Calculations on the Hᵢ–Zr_Si complex in α-quartz silica (P3₂21) (total spin moment of 1 μB in the 0 charge state and 0 μB in the -1 charge state, with a metastable structure in the 0 charge state) with HSE06 (remark: one charge is never the lowest (negative U); one vibration describes it poorly; such values missed their lab check) yield a Huang–Rhys factor in charge state 0, starting from the geometry of charge state -1 of 61, an effective mode energy in charge state 0, one-dimensional 0/-1 configuration coordinate of 31 meV, a Huang–Rhys factor in charge state -1, starting from the geometry of charge state 0 of 50, an effective mode energy in charge state -1, one-dimensional 0/-1 configuration coordinate of 60 meV and a PL FWHM (0 K, hole capture, initial charge -1) of 0.66 eV.